Simulation summary

GeY (Pnma); LDA; theoretical VBM–CBM gap 0.00 eV [measured: GeY (Cmcm): band gap 0 eV (metallic, no gap)]